Computed values

* non-crystalline In-Ga oxide of metal composition In:Ga = 1:1, Ga atom (neighbours O at 1.85, 1.87 and 1.88 Å; H at 1.54 Å; nearest metal Ga at 3.00 Å; 1.54 Å from the defect) at an O vacancy holding one H (charge -1; as H on metal; the missing O was bonded to 2 In and 1 Ga; nearest metals In at 1.8 Å, In at 2.1 Å, Ga at 2.1 Å, In at 3.7 Å and Ga at 3.7 Å): HSE06 ΔSCF on r2SCAN geometries (remark: not checked against measurements; a learned potential made the glass; metals trap two of the electrons, and in HSE06 such forms are almost never as stable as charge +1; without the cell's charged background, about 0.2 eV higher per unit of positive charge) core-level Ga 2p binding-energy shift (relative to its element's mean in the defect-free film) -0.41 eV